{"formula": "ellisite (Tl3AsS3)", "sg": "R3m", "xc": "HSE06@PBE", "calculated electronic band gap [eV]": 1.6}
{"formula": "orthorhombic HfTi3O8", "sg": "C222", "case": "P = 8 GPa", "xc": "DFT (r2SCAN)", "calculated electronic band gap [eV]": 2.7}
{"formula": "trigonal ScInGa2O6", "sg": "P3m1", "case": "P = 2 GPa", "xc": "DFT (PBEsol)", "lowest zone-centre optic mode frequency (negative when imaginary) [cm-1]": 78.69, "average high-frequency dielectric constant": 4.622, "isotropically averaged refractive index n(λ → ∞)": 2.150, "signed birefringence (nε − nω)": -0.029}
{"formula": "Nb2O5", "sg": "P21/m", "expt.": "Nb2O5 (phase not stated): formation enthalpy = -1905 kJ/mol, or -2.821 eV/atom (298 K)", "xc": "PBE+D3(BJ)", "enthalpy of formation [eV atom⁻¹]": -2.6}